Computed values

1. CrAl (Fd-3m, #227): PBEsol+DMFT largest long-lived d-shell local moment in the paramagnetic state 0.272 μ_B, largest unscreened (instantaneous) d-shell local moment 2.104 μ_B